{"formula": "bare a-HfO2 modified by 2:1 F-for-O replacement (2.5/nm²)", "case": "recoil ejection of HfF from the surface, kick along the outward normal to the group HfF as a whole, which has 2 Hf-O and 2 Hf-F bonds to the surface and whose Hf lies 1.83 Å below the highest atom, 1.19 nm² cell at 0 K, one trajectory after a recoil of 17.18 eV, the departing fragment being the kicked atoms with any ligands that hung on them, less any that have broken away", "xc": "r2SCAN molecular dynamics", "remark": "a learned potential made the glass", "m_sph of the departing fragment at t = 14.13 fs [Bohr magnetons]": 0.00, "m_sph of the departing fragment at t = 28.4 fs [Bohr magnetons]": 0.00, "m_sph of the departing fragment at t = 44.56 fs [Bohr magnetons]": 0.00, "m_sph of the departing fragment at t = 66.74 fs [Bohr magnetons]": 0.00, "m_sph of the departing fragment at t = 92.2 fs [Bohr magnetons]": 0.00, "m_sph of the departing fragment at t = 120.94 fs [Bohr magnetons]": 0.00}